Computed values

rev-vdW-DF2 run on Nb(CH3)3Cl2 adsorbate on the Si termination of NbSi2(10-12) with an existing CH3 adlayer (6.5 CH3 nm⁻²), 1.53 nm² cell (remark: the surface itself rearranges; may include a further rebuilding of the surface) finished: r_max(Nb–C), adsorbate-internal bonds = 2.16 angstrom, r_max(Nb–Cl), adsorbate-internal bonds = 2.36 angstrom